Computed values

With r²SCAN, we obtain for interstitial H in ZrSi2 (Cmcm) (another low site, H next to 1 Si and 2 Zr, 1.47 Å from the nearest ideal Si site) an energy quantum of the softest of the three localised hydrogen vibrations with the host held fixed of 63 meV, a H vibrational energy ħω (middle of three modes, frozen host lattice) of 165 meV and a ħω_max of the three H modes (fixed host) of 167 meV. Calculations on the gas-phase reaction Si(NMe2)4 + H2S → Si(NMe2)3(SH) + HNMe2 with r2SCAN-D4//PBE0-D3(BJ) (remark: not checked against measurements) yield a ΔrH(298 K) of 1.0 kJ mol⁻¹. With TASK on r2SCAN geometries, we obtain for the 3C polytype of SiC (F-43m) with bismuth substituting for 3.7% of the silicon at a dopant density of 1.8×10²¹ cm⁻³ (neutral dopants on a regular lattice, r2SCAN cell of the dopant-free crystal, SOC off) (remark: the same calculation in HSE06 missed its lab check) an optical mass for the same number of electrons added to the frozen bands of the undoped host of 0.356 m₀ and an unscreened plasma energy of the undoped host in the rigid-band approximation at the same electron concentration of 2.63 eV. With r2SCAN+rVV10//rev-vdW-DF2, we obtain for the reaction Ta(NH)F* → TaNF* + H* on N-terminated ε-TaN(10-11) (remark: the same calculation in rev-vdW-DF2 missed its lab check) an energy barrier for the surface reaction from the adsorbed initial state of 0.77 eV. Calculations on a C atom (bonded to 3 H and In; one of 3 alike) of intact adsorbed InMe3 on Ru(0001), with a quarter layer of O in hcp hollows (2×2) (coverage 0.99 per nm²) with PBEsol ΔSCF on r2SCAN+rVV10 geometries (remark: not checked against measurements; at best metastable, as a reacted form is lower) yield a shift in carbon 1s binding energy from that of carbon bonded to 3 H and In in trimethylindium vapour, on adding the work function of the surface without the adsorbate of -1.55 eV. Calculations on C on Ge's site in zinc-blende GeSi (F-43m) (ordered model, neutral, 1e20 defects/cm³) with r2SCAN + T-matrix and Boltzmann transport (remark: this method missed its lab check; the real, disordered material conducts heat much less well) yield a ⟨τ<sub>ph</sub>-def⁻¹⟩ at 0.5 THz (mass difference only) of 0.0066 ns⁻¹, a ⟨τ<sub>ph</sub>-def⁻¹⟩ at 1 THz (mass difference only) of 0.10 ns⁻¹, a ⟨τ<sub>ph</sub>-def⁻¹⟩ at 1.5 THz (mass difference only) of 0.53 ns⁻¹, a ⟨τ<sub>ph</sub>-def⁻¹⟩ at 2 THz (mass difference only) of 1.8 ns⁻¹, a ⟨τ<sub>ph</sub>-def⁻¹⟩ at 3 THz (mass difference only) of 14 ns⁻¹ and a ⟨τ<sub>ph</sub>-def⁻¹⟩ at 4 THz (mass difference only) of 57 ns⁻¹. With HSE06+rVV10 on r2SCAN+rVV10 geometries, we obtain for Bi single atom on pristine 1H-phase MoS<sub>2</sub> monolayer, free-standing (remark: not checked against measurements; assumes that the spin changes freely) a permeation barrier across the sheet, referenced to the landing site of 6.92 eV. With PBEsol on r2SCAN+rVV10 geometries, we obtain for an unsupported (110) slab of rutile TiO<sub>2</sub> (space group P42/mnm) containing 4 cation layers ((2×1) cell, 4 HF(ads)/38 Å² on each side) (remark: not checked against measurements) a surface formation energy (mean of both faces, relative to the crystal and free HF at 0 K) of -1.02 J m⁻² and an adsorption energy per HF relative to the bare film (negative if favorable) of -0.923 eV. Calculations on the hcp Ru(0001) / CsCl-type RuAl(110) junction (listed from the bottom up, matched at 10:5 surface cells, strained by up to 2.5%, close-packed rows parallel) with PBEsol + Landauer transport (remark: the same calculation in r2SCAN missed its lab check on sharp joins of pure metals; an idealized interface) yield an areal resistance of 1.10 fΩ m², an average probability that an electron coming from the lower Ru is reflected of 66.1 %, an average reflection probability of electrons arriving from the overlying RuAl of 58.4 % and a Landauer conductance per unit area of 0.5668 ×10¹⁵ S/m². With PBEsol ΔSCF on HSE06 geometries, we obtain for a Si atom (bonded to 3 Si at 2.28 to 2.33 Å and 1 Ge at 2.40 Å; 2.3 Å into the Si0.5Ge0.5 from the interface) in a stack of SiO<sub>2</sub>/Si<sub>0.5</sub>Ge<sub>0.5</sub>(001) stack (unstrained substrate) (remark: atoms' shifts narrowly missed their lab check; one small model of the interface; the alloy is an ordered stand-in; the frozen core made Si's shifts 12% too large in test molecules) a Si 2p chemical shift from the average binding energy in the bulk-like region of the Si<sub>0.5</sub>Ge<sub>0.5</sub> of -0.58 eV, an initial-state Si 2p binding-energy shift with respect to the average line position in the Si<sub>0.5</sub>Ge<sub>0.5</sub> interior of -0.72 eV and a Si 2p binding-energy shift due to final-state effects (reference: average line inside the Si<sub>0.5</sub>Ge<sub>0.5</sub>) of 0.14 eV. With r²SCAN, we obtain for In at the Cu(111)/TiN(111) coincidence interface with N-terminated TiN (solute occupying the most compressed Cu site, one per 0.66 nm², surface cells matched 4:3, rotated by 30°, TiN strained -2.4% and -2.4%) (remark: not checked against measurements; an idealized interface, with no sites tried inside the TiN) a segregation energy from substitutional solution in bulk copper (negative when the solute is bound) of 0.51 eV. With B2GP-PLYP-D3(BJ)//ωB97X-D3(BJ), we obtain for gaseous La(iPr-fmd)2⁻ (singlet, anion of: bis(N,N'-diisopropylformamidinato)lanthanum) a singlet–triplet splitting ΔE<sub>ST</sub> (triplet minus singlet, no ZPE) of 0.43 eV.